Simulation summary

Within DFT-PBEsol, the neutral H interstitial in wurtzite BN (36-atom cell) is found to have a largest displacement of a host atom of 0.399 Å.